Task: estimate the transition-state theory on r2SCAN+rVV10 result for the reaction [C4H10O3P]H* + Hf(NEtMe)4 → [C4H10O3P]Hf(NEtMe)3* + HNEtMe (Hf(NEtMe)4 = tetrakis(ethylmethylamido)hafnium) at a full inhibitor layer of butylphosphonic acid (bound by BuPO3H2 → PC4H10O3* + ½ H2; 5.4 per nm²) on bare W(110) surface (1.48 nm² slab cell, gas phase at 10 Pa) (remark: not checked against measurements; from a constrained structure, not a true saddle; with estimated vibrations).
Answer: Arrhenius parameter E_a for the rate constant from the adsorbed state at 250 °C 5.72 eV, log10 of the pre-exponential factor for the reaction from the adsorbed state in s⁻¹ at 250 °C 9.4, log10 of the rate constant from the adsorbed state in s⁻¹ at 250 °C -45.7 and decadic logarithm of the reaction probability per incident molecule at 250 °C -60.3

Q: What does scalar-relativistic LDA give for an isolated neutral V–Br atom pair (lowest-lying state found, measured from the free-atom dissociation limit) (remark: not checked against measurements)?
A: The interatomic potential energy U(r) at r = 0.6 Å is 756.2 eV, the interatomic potential energy U(r) at r = 0.7 Å is 462.1 eV, the interatomic potential energy U(r) at r = 0.8 Å is 288.6 eV, the interatomic potential energy U(r) at r = 0.9 Å is 180.5 eV, the interatomic potential energy U(r) at r = 1 Å is 113.2 eV and the interatomic potential energy U(r) at r = 1.1 Å is 72.38 eV.

Q: What does r2SCAN+rVV10 give for the reaction Si2H6(g) → Si2H5* + H* (dissociative adsorption) at neighbouring atoms of two dimers in one row (bare Si and bare Si) on otherwise H-covered Si(001) with a (2×1) reconstruction (A = 2.36 nm² per surface cell) (remark: this method missed its lab check on barriers; no saddle was found)?
A: The activation energy from the start of the reaction path is 0.00 eV.

Task: estimate the LAK on r2SCAN geometries result for an In atom (bonded to 6 O; 3.05 Å from the defect) at interstitial H (charge +1; as a hydroxyl; nearest metals Ga at 2.3 Å, In at 2.6 Å, In at 2.8 Å, In at 3.0 Å and In at 3.0 Å) in a-InGaO (In:Ga = 3:1) (remark: such values missed their lab check, which had only other elements; a learned potential made the glass).
Answer: C_Q(¹¹⁵In) -376 MHz

Q: What does scalar-relativistic r2SCAN give for an isolated neutral Mg–La atom pair (lowest-energy electronic state found)?
A: The energy of the HOMO with the atoms 1.2 Å apart is -3.16 eV, the energy of the HOMO with the atoms 1.3 Å apart is -3.71 eV, the energy of the HOMO with the atoms 1.4 Å apart is -3.34 eV, the energy of the HOMO with the atoms 1.5 Å apart is -3.15 eV, the energy of the HOMO with the atoms 1.6 Å apart is -3.07 eV and the energy of the HOMO with the atoms 1.8 Å apart is -3.06 eV.

Q: What does RPBE on r2SCAN+rVV10 geometries give for a shorted BaTiO3 FeCAP (P4mm phase, (001) orientation) with NiO2-terminated LaNiO3(001) on both sides (17-cation-layer film, BaO termination, LaNiO3 (cubic perovskite) strained to the film lattice, abrupt monodomain model) (remark: the same calculation in HSE06 missed its lab check; sensitive to spin; a band edge is near the Fermi level in r2SCAN+rVV10, so carriers may spill into the film)?
A: The Schottky barrier for electrons Φ_Bn (P away from the contact) is 1.75 eV, the Φ_n (P pointing toward the interface) is 1.18 eV, the hole Schottky barrier height with polarization pointing away from the interface is 0.14 eV and the p-type SBH (polarization into the interface) is 0.71 eV.

Task: estimate the optB88-vdW//r2SCAN+rVV10 result for an inhibitor layer of butylphosphonic acid (bound by BuPO3H2 + OH* → PC4H10O3* + H2O) on native oxide of tungsten, modeled as amorphous WO3 with 4.1 OH per nm² (A = 1.46 nm² per cell) (remark: r2SCAN+rVV10 missed its lab check on layers' densities and losses; one more molecule would fit; one patch of a glass that a learned potential made).
Answer: saturation coverage θ_sat (filled until no sites remain or further molecules gain over 0.6 eV less than the first) 1.4 molecules per nm²

Q: What does r2SCAN on HSE06 geometries give for substitutional Ge on the Zr site (Ge(Zr)) in monoclinic zirconium dioxide [P21/c, No. 14] (charge +1, spin 1/2, about C1 symmetry, nucleus: Zr with 7 O at 2.02 to 2.29 Å, 2.14 Å from the atom with the most spin) (remark: the isotropic part lacks core polarization; in a test radical the isotropic part was over 25% off the all-electron value)?
A: The b(⁹¹Zr) (axial hf coupling, A∥ = a + 2b) is -0.35 MHz.

Task: estimate the r2SCAN+rVV10 result for a single Fe adatom on freestanding graphene with a trivacancy (V3) (remark: this method missed its lab check).
Answer: maximum binding energy over all sites, relative to the free atom (positive = bound) 6.48 eV, energy relative to bulk Fe at its deepest site -1.59 eV and energy at the most stable site relative to an adatom on the pristine sheet -5.82 eV

Q: What does rev-vdW-DF2 give for CO2(ads) on HfN(100) with Hf/N termination (remark: the program warned about an electronic state)?
A: The shortest O-Hf distance (adsorbate O, surface Hf) is 2.27 Å, the shortest C-Hf distance (adsorbate C, surface Hf) is 2.29 Å and the O-C bond length of the adsorbed species is 1.27 Å.

Task: estimate the RPBE//rev-vdW-DF2 result for CHCHCHC* → CHCHC* + CH* on Si-terminated Mo3Si(110).
Answer: energy barrier for the surface reaction from the adsorbed initial state 1.40 eV

Task: estimate the HSE06 on r2SCAN geometries result for an O atom (bonded to 2 In and 1 Zn; 3.89 Å from the defect) at an O vacancy holding one H (charge +1; as H on metal; the missing O was bonded to 1 In and 3 Zn; nearest metals Zn at 1.9 Å, In at 2.1 Å, Zn at 2.3 Å, Zn at 2.8 Å and Zn at 3.2 Å) in a-InZnO (In:Zn = 1:3) (remark: such values missed their lab check; a learned potential made the glass; the sign means little, as η is near 1).
Answer: NQCC C_Q for ¹⁷O 4.08 MHz

Q: What does optB88-vdW//r2SCAN+rVV10 give for the reaction [C6H4N3]* + Mo(CO)6 → [C6H4N3]Mo(CO)5* + CO at a full inhibitor layer of benzotriazole (bound by benzotriazole + OH* → C6H4N3* + H2O; 2.1 per nm²), less one molecule per cell, on amorphous SiO2 surface bearing 4.1 OH groups per nm² (A = 1.45 nm² per cell) (remark: not checked against measurements; from a constrained structure, not a true saddle; one patch of a glass that a learned potential made; the reference layer relaxed to a lower form; the slab has a lower form)?
A: The saddle-point energy relative to the isolated reactants is 0.68 eV and the activation barrier relative to the adsorbed state is 1.45 eV.

Task: estimate the detailed balance with unit sticking on rev-vdW-DF2 result for SiFI3 adsorbed on Co/Si-terminated CoSi(100) (remark: this method missed its lab check on binding energies).
Answer: base-10 logarithm of the desorption rate constant in s⁻¹ at 200 °C -12.3, base-10 logarithm of the desorption rate constant in s⁻¹ at 300 °C -7.2 and base-10 logarithm of the desorption rate constant in s⁻¹ at 400 °C -3.7

Task: estimate the r2SCAN ΔSCF on r2SCAN+rVV10 geometries result for a surface O atom (bonded to 2 Ir, and to Si of the adsorbate; 0.5 Å above the adsorbate-free surface's top heavy atom) beside intact adsorbed SiH2 on Ir(111)-(2×2)-O (θ = 1/4, fcc sites) (coverage 0.98 × 10¹⁴ cm⁻²) (remark: its lab check passed, but had no case like this; at best metastable, as a reacted form is lower; a bond of the surface opens).
Answer: oxygen 1s electron binding energy below the Fermi level after calibration against a single experimental peak 529.71 eV

Task: estimate the transition-state theory on optB88-vdW//r2SCAN+rVV10 result for MoCl5 adsorbed on a full inhibitor layer of p-toluidine (bound by toluidine → C7H8N* + ½ H2; 2.0 per nm²) on bare Mo(110) surface (1.54 nm² slab cell, gas phase at 10 Pa) (remark: not checked against measurements; the adsorbed precursor is ionized, so this holds only at about one per cell; with estimated vibrations).
Answer: log10 θ_mol,eq (fractional, non-reactive) at 400 °C 0.0